When one impact of a neutral 50 eV Ar atom on (100)-oriented Si slab with a 2×1 reconstruction and every dimer atom singly terminated by Br (impinging along the normal, aimed 0.1 Å from the highest Si, with the line 0.77 Å from an Br atom 2.1 Å over the top and 0.10 Å from an Si atom in the top level, surface at 0 K) is calculated with r²SCAN (remark: not checked against measurements; not converged with the k-mesh; one trajectory, not a mean), the net energy change of the relaxed slab plus any departed species at rest, relative to the pristine slab and the free projectile is 13.50 eV.